DFT results

Rb2VF6 (No. 12) by r2SCAN+U -> mass density 3.93 g/cm3, E_hull (compound itself excluded from the hull) -46 meV per atom